Task: estimate the DFT-r2SCAN result for hexagonal Ru-Rh compound Ru3Rh in No. 194.
Answer: modulus of rigidity 196 GPa and Young modulus 488 GPa

Task: estimate the DFT-r2SCAN result for orthorhombic TcSiO4 in No. 65.
Answer: largest site-resolved magnetic moment 1.22 μ_B, saturation magnetization 0.00 T and E(lowest non-FM order) − E(FM) -163 meV per magnetic atom

Task: estimate the r2SCAN+rVV10 result for orthorhombic Sn4As2Se in No. 63.
Answer: crystallographic density Dx 6.29 g/cm3, E_hull (compound itself excluded from the hull) 141 meV/atom, cohesive energy per atom 3.29 eV atom⁻¹ and DOS at the Fermi level 0.40 per eV per atom

Q: What does DFT-r2SCAN give for monoclinic ordered Cs0.4K0.2Li0.4I in No. 12?
A: The calculated band gap is 4.45 eV.